Calculated properties

USn (Pm-3m) was studied in r2SCAN meta-GGA, where its volume equals 26.7 Å³/atom.

Within GGA-PBEsol, In$_{3}$B$_{4}$N$_{6}$As (R3m) is found to have a volume of 11.0 Å³/atom.

Ag$_{5}$Au$_{2}$ (C2/m) ((100) in-plane biaxial strain of -2%) was studied in PET-OMAD-S (machine-learned potential), where its volume equals 16.4 Å³/atom.

Within CAM-B3LYP, CdHg5SSe5 (P3m1) is found to have a volume of 28.9 Å³/atom.